formula; case; theory; remark; average reaction energy from zero to this coverage [eV]
initially bare rutile-phase TiO2(110) with O replaced by F (2 F per O) at an areal density of 2.6 O nm⁻²; reaction O(surface) + F2(g) → 2 F(surface) + 1/2 O2(g), lateral cell area of 1.15 nm²; RPBE//r2SCAN+rVV10; "not checked against measurements; sensitive to the slab's thickness"; -4.32
initially bare Cu(111), after adsorbing 1.5 S per nm²; reaction 1/2 S2(g) → S(surface), 0.66 nm² cell; r2SCAN+rVV10; this method missed its lab check; -2.29